Simulation summary

With DFT-PBE, we obtain for Sn3SiO8 (R-3) a bulk modulus B of 193 GPa.
With PBE+D3(BJ), we obtain for hexagonal NbSeTe (No. 187) a bulk modulus B of 47 GPa.
With DFT (r2SCAN), we obtain for trigonal In$_2$GaAsSb$_2$ (No. 156) a bulk modulus B of 50 GPa.
Calculations on monoclinic Hf$_2$ZrNbO$_8$ (No. 3) with MACE-MPA-0 (machine-learned potential) yield a bulk modulus B of 146 GPa.
Calculations on tetragonal NbFeN$_2$ (No. 115) with PET-OMat-S (machine-learned potential) yield a bulk modulus B of 89 GPa.
With DFT-PBEsol, we obtain for trigonal In$_2$F (No. 164) a bulk modulus B of 46 GPa.
With SevenNet-0+D3(BJ) (machine-learned potential), we obtain for CdHgSTe (P3m1) a bulk modulus B of 43 GPa.
Calculations on tetragonal BaSrOSe (No. 123) with DFT-PBE yield a bulk modulus B of 48 GPa.
Calculations on monoclinic ordered Mg$_{0.5}$Zn$_{0.5}$SnO$_3$ (No. 8) with rigid-ion Morse (force field) yield a bulk modulus B of 91 GPa.
Calculations on SnSi5C6 (P3m1) with GFN1-xTB (tight binding) yield a bulk modulus B of 201 GPa.
Calculations on Sc2Ge2Te5 (P-3m1) with rVV10 yield a bulk modulus B of 36 GPa.
Calculations on hexagonal AuZn$_3$ (No. 187) with WC yield a bulk modulus B of 125 GPa.
With SevenNet-0 (machine-learned potential), we obtain for orthorhombic ordered Zr$_{0.75}$Ti$_{0.25}$Se$_2$ (No. 38) a bulk modulus B of 17 GPa.
With rigid-ion Morse (force field), we obtain for tetragonal Ba$_2$CaTi$_3$O$_9$ (No. 123) a bulk modulus B of 166 GPa.
With r2SCAN+rVV10, we obtain for cubic SnS$_2$ (No. 227) a bulk modulus B of 48 GPa. As measured, SnS2 (P-3m1) has a bulk modulus of 27.9 GPa.
Calculations on 3R-TaS$_2$ with DFT (LDA) yield a bulk modulus B of 66 GPa.